DFT results

Formula  System  Method  Remark  Result
pristine Mo(110)  surface Mo atom (bonded to 10 Mo, and to C of the adsorbate; level with the adsorbate-free surface's top heavy atom; one of 2 alike) beside the adsorbed product of the step OMe* → O* + CH3* (earlier: OMe is adsorbed alone), at a coverage of 0.89/nm²  RPBE ΔSCF on r2SCAN+rVV10 geometries  the product may have lower forms  Mo 3d5/2 XPS peak position on a Fermi-referenced binding-energy scale calibrated with one measured line 227.75 eV; Mo 3d5/2 chemical shift referenced to the substrate's own Mo 3d5/2 line -0.15 eV
α-cristobalite SiO2(101) with 4.9 single silanols per nm²  Mo atom (bonded to O and 4 Cl, and to O of the surface) of intact adsorbed MoOCl4, coverage 0.61 per nm²  HSE06 ΔSCF on r2SCAN+rVV10 geometries  its lab check passed, but had no case like this; its calibration, in a metal, may not carry over; less sure, as electrons probably drifted into a level that the hole pulls down; functionals disagree widely; less sure for a transition metal in a compound  Mo 3d5/2 binding energy (referenced to the vacuum level of the adsorbate-free surface, calibrated to one measured line) 239.88 eV
bare monoclinic ZrO2(-111)  Mo atom (bonded to 2 O and 2 Cl, and to 2 O of the surface) of intact adsorbed MoO2Cl2, coverage 0.75 per nm²  HSE06 ΔSCF on r2SCAN+rVV10 geometries  its lab check passed, but had no case like this; its calibration, in a metal, may not carry over; at best metastable, as a reacted form is lower; less sure, as electrons probably drifted into a level that the hole pulls down; functionals disagree widely; less sure for a transition metal in a compound  Mo 3d5/2 binding energy (referenced to the vacuum level of the adsorbate-free surface, calibrated to one measured line) 238.19 eV
bare RuAl(110)  Mo atom (bonded to 2 O and 2 Cl, and to 2 Ru and Al of the surface) of intact adsorbed MoO2Cl2, coverage 1.00 per nm²  RPBE ΔSCF on r2SCAN+rVV10 geometries  its lab check passed, but had no case like this; partly dissociated, with a bond stretched by over 18%; its calibration, in a metal, may not carry over; at best metastable, as a reacted form is lower; less sure for a transition metal in a compound  Mo 3d5/2 XPS peak position on a Fermi-referenced binding-energy scale calibrated with one measured line 229.31 eV
monoclinic HfO2(010) between Mo(110) electrodes  Mo atom (bonded to 2 O at 2.15 to 2.35 Å and 6 Mo at 2.65 to 3.08 Å; in the electrode's outer plane) in a stack  r2SCAN ΔSCF  atoms' shifts narrowly missed their lab check; one small model of the interface  Fermi-level-referenced Mo 3d5/2 binding energy (calibrated with one measured line) 228.07 eV; Mo 3d binding energy shift relative to the average peak position in the electrode interior -0.07 eV
anatase TiO$_2$(001) hydroxylated to 4.7 terminal OH groups/nm²  Mo atom (in ClMoO2; bonded to 2 O and Cl, and to 2 O of the surface) of the adsorbed product of the step O-H* + MoO2Cl2 → O-MoO2Cl* + HCl, at a coverage of 0.78/nm²  PBEsol ΔSCF on r2SCAN+rVV10 geometries  its lab check passed, but had no case like this; the real surface's full reconstruction is left out; its calibration, in a metal, may not carry over; the product may have lower forms; less sure, as electrons probably drifted into a level that the hole pulls down; functionals disagree widely; less sure for a transition metal in a compound  Mo 3d5/2 binding energy (referenced to the vacuum level of the adsorbate-free surface, calibrated to one measured line) 237.63 eV
OH/H-terminated Si$_{0.5}$Ge$_{0.5}$(100) (OH on Si and H on Ge of each dimer, alternating sides along the row)  Mo atom (in ClMoO2; bonded to 2 O and Cl, and to O of the surface) of the adsorbed product of the step O-H* + MoO2Cl2 → O-MoO2Cl* + HCl, at a coverage of 0.82/nm²  PBEsol ΔSCF on r2SCAN+rVV10 geometries  its lab check passed, but had no case like this; one random arrangement of the alloy; its calibration, in a metal, may not carry over; the product may have lower forms; less sure, as electrons probably drifted into a level that the hole pulls down; functionals disagree widely; less sure for a transition metal in a compound  Mo 3d5/2 binding energy (referenced to the vacuum level of the adsorbate-free surface, calibrated to one measured line) 235.78 eV
silicon (100) surface (2×1) whose dimers each carry one hydrogen atom and one OH group, with all the groups on the same side of the row  Mo atom (in ClMoO2; bonded to 2 O and Cl, and to O of the surface) of the adsorbed product of the step O-H* + MoO2Cl2 → O-MoO2Cl* + HCl, at a coverage of 0.85/nm²  HSE06 ΔSCF on r2SCAN+rVV10 geometries  its lab check passed, but had no case like this; its calibration, in a metal, may not carry over; the product may have lower forms; less sure, as electrons probably drifted into a level that the hole pulls down; functionals disagree widely; less sure for a transition metal in a compound  Mo 3d5/2 binding energy (referenced to the vacuum level of the adsorbate-free surface, calibrated to one measured line) 237.07 eV